## Ti5Pt5Ge3Si2 (R3m), Hf substitutional on Ti (site 5 of 5), with 6.67% hafnium
DFT-HSE06 results
calculated widest band gap in the vicinity of the Fermi level: 1.682 eV
calculated E_gap (HOMO-LUMO): 1.682 eV

## MgPd7Sb2As2 (C2/m)
PET-MAD-S 1.6 (machine-learned potential) results
formation energy per atom: -0.40 eV atom⁻¹

## Cu6Zn5Al (Cmmm)
DFT-r2SCAN results
volume: 12.5 Å³/atom

## strontium thioaluminate (Cccm), Ge substitutional on Al, 1-in-12 replacement
DFT-r2SCAN results
a-axis lattice constant: 5.979 angstrom
cell length b: 10.55 angstrom
unit-cell edge length c: 10.59 angstrom
average distance from the impurity site to the 4 nearest atoms: 2.389 angstrom
per-atom volume change ΔV/V0: 0.677 %